Simulation summary

compound, symmetry, system, functional, remark, maximum atomic displacement in the host lattice [Å]
Ga1 In6, "C2/m, #12", "neutral H at an interstitial site (H_i), periodic cell with 28 atoms", GGA-PBEsol, -, 0.364
LaSc2O4, Fd-3m, "neutral O interstitial, 56-atom cell", r²SCAN, -, 1.345
MgZr2N, R3m, "neutral O interstitial, 28-atom cell", r²SCAN, -, 0.054
In2 N1 Sc6, "Fm-3m, #225", "neutral Kr at an interstitial site (Kr_i), periodic cell with 36 atoms", r²SCAN, -, 0.145
Fe2 Si2 Tb1, "I4/mmm, #139", "neutral N at an interstitial site (N_i), periodic cell with 25 atoms", GGA-PBEsol, not the ground state, 0.433
CaMg3Bi3, R-3, "neutral O interstitial, 28-atom cell", GGA-PBEsol, -, 2.494
Al3 Co1, "P-1, #2", "neutral vacancy on the Al sublattice (V_Al) (site 5 of 7), periodic cell with 32 atoms", r²SCAN, -, 1.564
As1 In4 P2 Sb1, "Cm, #8", "neutral Cu at an interstitial site (Cu_i), periodic cell with 32 atoms", r²SCAN, -, 0.167